Simulation summary

crystal  space group  case  method  remark  result
δ-Al3Ni2  P-3m1  Ge substituting for Ni, 1 in 12  HSE06 hybrid DFT  -  average DOS within approximately ±0.4 eV of the Fermi level 0.170 states/eV per atom
AgZn2Ga  R3m  indium incorporated on the zinc sublattice (site 1 of 2), 5.56% In doping  DFT (PBEsol)  -  average DOS within approximately ±0.4 eV of the Fermi level 0.280 states/eV per atom
HfRh6SiP3  P-6  neutral P vacancy, 33-atom cell  HSE06 hybrid DFT  -  average DOS within approximately ±0.4 eV of the Fermi level 0.359 states/eV per atom
ScPd2In7  I4/mmm  neutral indium-site vacancy (4-fold site), 30 atoms/cell  HSE06 hybrid DFT  -  average DOS within approximately ±0.4 eV of the Fermi level 0.327 states/eV per atom
Mg14CrGa  P-6m2  -  r2SCAN meta-GGA  -  average DOS within approximately ±0.4 eV of the Fermi level 0.341 states/eV per atom; spin polarisation near the Fermi level -6.18 %; largest single-site spin moment (m_max) 4.026 μ_B
Mg4Ag3Al  P4/mmm  -  DFT-LDA  -  average DOS within approximately ±0.4 eV of the Fermi level 0.306 states/eV per atom
IrNi2  I4/mmm  -  optPBE-vdW  -  average DOS within approximately ±0.4 eV of the Fermi level 1.783 states/eV per atom
Ba2CaTaO6  C2/m  -  r2SCAN-L  -  average DOS within approximately ±0.4 eV of the Fermi level 0.883 states/eV per atom
Pt6AuIn  P4/mmm  neutral Pt-on-In antisite, 32-atom cell  mBEEF  -  average DOS within approximately ±0.4 eV of the Fermi level 0.915 states/eV per atom
Ru2Co5Cu5  P3m1  Au substituting for Co (site 5 of 5), 20% Au  HSE06 hybrid DFT  -  average DOS within approximately ±0.4 eV of the Fermi level 0.355 states/eV per atom; spin polarisation near the Fermi level -24.15 %; net spin magnetisation per cell 10.4 μ_B; largest single-site spin moment (m_max) 2.204 μ_B
Nb2WMo  P4/mmm  neutral carbon at an interstitial site, 32 atoms/cell  SOGGA  -  average DOS within approximately ±0.4 eV of the Fermi level 0.625 states/eV per atom
Pt2Cu3Al4  P2/m  neutral B interstitial, 36-atom cell  SG4  -  average DOS within approximately ±0.4 eV of the Fermi level 0.357 states/eV per atom
CaTiSb2  R-3m  Ga substituting for Ti, 1 in 7  HISS  -  average DOS within approximately ±0.4 eV of the Fermi level 0.226 states/eV per atom
FeCo2Ga  Fm-3m  -  DFT-LDA  -  average DOS within approximately ±0.4 eV of the Fermi level 0.713 states/eV per atom; spin polarisation near the Fermi level -34.66 %; largest single-site spin moment (m_max) 2.664 μ_B
L12 Pt3Sn  -  beryllium incorporated on the tin sublattice, 1 out of 8  r2SCAN+SOC  -  average DOS within approximately ±0.4 eV of the Fermi level 0.385 states/eV per atom
Sc6ZnIn  P4/mmm  neutral boron at an interstitial site, 32 atoms/cell  r2SCAN+SOC  doubtful: the cell, or its vacuum, may be too small for this result  average DOS within approximately ±0.4 eV of the Fermi level 1.089 states/eV per atom
MgTi2Pt2CuZn2  P-4m2  neutral copper-on-titanium antisite defect, 32 atoms/cell  HSE06 hybrid DFT  -  average DOS within approximately ±0.4 eV of the Fermi level 0.411 states/eV per atom
CoPtNi2  I4/mmm  iron incorporated on the cobalt sublattice, 1 out of 8  MS0  -  average DOS within approximately ±0.4 eV of the Fermi level 0.725 states/eV per atom; spin polarisation near the Fermi level -56.47 %; net spin magnetisation per cell 33.77 μ_B; largest single-site spin moment (m_max) 3.169 μ_B
YTaCo4B4  P4/mmm  neutral yttrium-on-cobalt antisite defect, 40 atoms/cell  mBEEF  -  average DOS within approximately ±0.4 eV of the Fermi level 0.498 states/eV per atom
cubic Laves phase NbCr2  -  copper incorporated on the chromium sublattice, 1 out of 16  MS0  doubtful: the average over energy may be far from the value at the Fermi level itself, and can even change the other way  average DOS within approximately ±0.4 eV of the Fermi level 0.937 states/eV per atom
HfMn2Pt9  P4/mmm  neutral manganese-site vacancy, 24 atoms/cell  BLYP  -  average DOS within approximately ±0.4 eV of the Fermi level 0.785 states/eV per atom; spin polarisation near the Fermi level 18.49 %; net spin magnetisation per cell 11.81 μ_B; largest single-site spin moment (m_max) 3.773 μ_B
La2Pd4AuSb3  C222  Li substituting for Pd (site 2 of 3), 1 in 12  DFT (PBEsol)  -  average DOS within approximately ±0.4 eV of the Fermi level 0.438 states/eV per atom
Hf3S4Te2  P3m1  neutral hafnium-site vacancy (site 3 of 3), 36 atoms/cell  rVV10  doubtful: the cell, or its vacuum, may be too small for this result  average DOS within approximately ±0.4 eV of the Fermi level 0.244 states/eV per atom
Sc5TeSe5  P-1  -  DFT (PBEsol)  -  average DOS within approximately ±0.4 eV of the Fermi level 0.468 states/eV per atom